DFT results

According to HISS, a single N-for-O substitution in amorphous-phase InGaZnO4 (first shell of the O site before the defect is introduced: Ga at 2.02 Å, In at 2.11, 2.16 and 2.29 Å) (remark: a learned potential made the glass; not checked against measurements, and a related check on crystals missed; a single hole may be bound too weakly; one site in one model; includes a lasting rearrangement of the glass) has an E_CBM - E(0/+1) of 1.21 eV and an E(0/+1) - E_VBM of 2.34 eV.